Simulation summary

compound	symmetry	functional	real part of the relative permittivity at 633 nm	imaginary part of the relative permittivity at 633 nm
V₅FeIr₄	P4/mmm, No. 123	r²SCAN	6.7	31
PdPtZnAl	F-43m	r²SCAN	-8.9	5.2
LaIrGe	Pnma, No. 62	r²SCAN	1.6	14
BaPt6B2	P6/mmm	r²SCAN	1.9	12
Ta4NiB	P4/mcc	r²SCAN	-1.1	23
In₅Te	Cm, No. 8	r²SCAN	-18	24
Co₈Ga	I4/mmm, No. 139	r²SCAN	-12	22
Ca6BiO8	Fm-3m	r²SCAN	3.7	0.03
Ca5Pd6Si6	Im-3m	r²SCAN	6.6	8.7
MgPd₈In₂	C2/m, No. 12	r²SCAN	-7.4	18
Hf₆ON	R-3, No. 148	r²SCAN	3.5	18
Ba₂InSbAs	P2₁/m, No. 11	r2SCAN+rVV10	10	10
Sr₂Ag₄AuZn₃	P-4m2, No. 115	r²SCAN	-17	14
AcRePO	P4/nmm, No. 129	r²SCAN	8.2	3.9
YAg2Sn2	P4/nmm	r²SCAN	-2.4	25
Sr₂Au₇Bi	P-4m2, No. 115	r²SCAN	-8.3	14
La₃Au₄Ga₄	Immm, No. 71	r²SCAN	-3.6	13
TiIr₆Ga₅	Immm, No. 71	r²SCAN	8.9	18
Hf5Sn3	P63/mcm	r²SCAN	9.0	27
CaZr2Ir3	P4/mmm	r²SCAN	-3.5	13
SrCoIrB₂	I-4m2, No. 119	r²SCAN	3.6	14
ScNbCu	P4/nmm, No. 129	r²SCAN	0.91	23
CaGe3	R-3m	r²SCAN	-17	22
MgPtAg₂	P4/mmm, No. 123	r²SCAN	-11	9.9